{"compound": "aqueous species Ni(NH2OH)(H2O)5²⁺", "system": "octahedral, triplet, ligand bound by 1 amine N, protonated at O on N; ligand, in any protonation state: hydroxylamine", "method": "B3LYP-D4/C-PCM with 12 explicit outer waters", "mean bond length from Ni to the ligand's amine N [Å]": 2.088, "mean bond length from Ni to water [Å]": 2.119, "number of hydrogen bonds donated to the outer waters": 11, "number of hydrogen bonds accepted from the outer waters": 6}
{"compound": "aqueous species Ni(C3H10N2)(H2O)4²⁺", "system": "octahedral, triplet, ligand bound by 2 amine N; ligand, in any protonation state: 1,3-diaminopropane", "method": "B3LYP-D4/C-PCM with 12 explicit outer waters", "mean bond length from Ni to the ligand's amine N [Å]": 2.083, "mean bond length from Ni to water [Å]": 2.156, "number of hydrogen bonds donated to the outer waters": 8, "number of hydrogen bonds accepted from the outer waters": 3}